formula  symmetry  case  theory  remark  result
orthorhombic In2NCl  Pmn21, no. 31  isolated sheet, 1 monolayer  PBE+D3(BJ)  -  ionization potential 5.6 eV
BNbO4  I41/amd  (110) surface, 4.4 Å film  SevenNet-0 (machine-learned potential)  -  surface energy per unit area 1.1 J m⁻²
trigonal InSb  P3m1, no. 156  lead substitutional on indium, substitution level 1/18  PBEsol  doubtful  substitutional energy 0.8 eV
monoclinic ordered MoS0.5Se1.5  Cm, no. 8  isolated sheet, 3 monolayers  HSE06@PBE  doubtful  ionization potential 4.7 eV